Simulation summary

rhombohedral BiFeO3 [R3c], +3.6% (0001) biaxial strain, out-of-plane dimension fixed by WC → average electron effective mass 4.84 m_0
rhombohedral Mg2GaIn3O8 [R-3m] by rSCAN (remark: doubtful: it includes the strain energy of another functional's geometry) → enthalpy of formation -2.22 eV/atom
hcp Pd [P63/mmc], +2.25% shear strain between [1-100] and [0001] by GFN1-xTB (tight binding) → total energy per atom referenced to zero strain 0.510 meV atom⁻¹, τ 0.452 GPa
rhombohedral PtCu4 [R-3m] by rSCAN → DOS within ~0.2 eV of EF 0.322 states/eV per atom